compound; symmetry; case; functional; EA [eV]
(100) orthorhombic ordered Ga0.25Al0.75N surface; Pmn2_1, no. 31; top layer GaAlN2, then Al2N2, from the bulk band edges; r2SCAN meta-GGA; 2.1